crystal	method	remark	result
a-Se48Te32Ge20	r2SCAN with HSE06's shift	a learned potential made the glass	n at 1550 nm 3.007
amorphous Si62Zn22P16 oxide	r2SCAN+rVV10	a learned potential made the glass	ρ 2.670 g/cc; Young modulus 53.1 GPa; mean cationic coordination number ⟨CN⟩ 3.98; average nearest-neighbor bond length 1.678 Å; formation energy -2.62 eV/atom
amorphous B46N46C8 at 3.017 g/cm³	r2SCAN with HSE06's shift	a learned potential made the glass; this method failed a lab check: refractive index	n at 633 nm 2.269
amorphous Ta50Bi30Al12Nb8 oxide	r2SCAN+rVV10	a learned potential made the glass	ρ 7.305 g/cc; Young modulus 72.7 GPa; mean cationic coordination number ⟨CN⟩ 5.49; average nearest-neighbor bond length 2.059 Å; formation energy -2.63 eV/atom
a-Si0.2C0.8 (2.747 g/cm3)	r2SCAN+rVV10	a learned potential made the glass	Young modulus 287 GPa; CN_avg 3.53; average nearest-neighbor bond length 1.668 Å; formation energy 0.550 eV/atom; mean normal stress (positive in compression) 4.0 GPa
amorphous Nb77Si23 oxide	r2SCAN+rVV10	a learned potential made the glass	ρ 3.746 g/cc; Young modulus 67.7 GPa; mean cationic coordination number ⟨CN⟩ 5.15; average nearest-neighbor bond length 1.888 Å; formation energy -2.86 eV/atom
amorphous Ta55Al18Nb16Hf11 oxide	r2SCAN with HSE06's shift	a learned potential made the glass	computed Tauc gap 4.38 eV; n at 633 nm 2.052
amorphous Fe77B18C5	DFT-r2SCAN	a learned potential made the glass	ρ 7.281 g/cc; CN_avg 12.0; average nearest-neighbor bond length 2.459 Å; formation energy 0.0664 eV/atom
Ca68Zr20Mg12 metallic glass	DFT-r2SCAN	a learned potential made the glass	ρ 2.180 g/cc; CN_avg 12.2; average nearest-neighbor bond length 3.715 Å; formation energy 0.136 eV/atom
a-SiO2-K2O-P2O5 (molar ratio 66.7:17.3:16)	DFT-r2SCAN	a learned potential made the glass	static dielectric constant 4.76
amorphous La50Si28Pb22 oxide	DFT-r2SCAN	a learned potential made the glass	static dielectric constant 17.9
a-Al2O3-Ta2O5-TiO2 (molar ratio 33.3:33.3:33.3)	DFT-r2SCAN	a learned potential made the glass	static dielectric constant 15.2